DFT results

Mg2(BO3)(OH) (P21) was studied in r2SCAN meta-GGA, where its electronic part of the relative permittivity (εel) equals 2.27. Na2BaMgI6 (P21) was studied in r2SCAN meta-GGA, where its electronic part of the relative permittivity (εel) equals 3.57, its lowest optical phonon frequency at Γ equals 25 1/cm and its maximum zone-center phonon frequency with LO-TO splitting equals 229 1/cm. CsSrI3 (Cmcm) was studied in r2SCAN meta-GGA, where its electronic part of the relative permittivity (εel) equals 3.13, its lowest optical phonon frequency at Γ equals 27 1/cm and its maximum zone-center phonon frequency with LO-TO splitting equals 152 1/cm.